Within PBEsol on r2SCAN geometries, the model's 29 Al atoms bonded to four O in the amorphous Al2O3 in a stack of amorphous Al2O3 layer contacted on both sides by Mo(110) (remark: atoms' shifts narrowly missed their lab check; one small model of the interface; the stack has a lower, rebuilt form; the shift's zero is unsure by a few tenths of an eV; the frozen core made Al's shifts 12% off in test molecules) is found to have an avg. initial-state Al 2p BE shift vs. the mean BE in a-Al2O3, 3–5.5 Å from the metal of -0.07 eV, a lowest Al 2p binding energy shift in the initial-state approximation, relative to the average binding energy in amorphous Al2O3 at 3–5.5 Å from the metal of -0.66 eV and a highest aluminum 2p core-level binding-energy shift (initial state) from the average over the amorphous Al2O3 region 3 to 5.5 Å from the metal of 0.64 eV.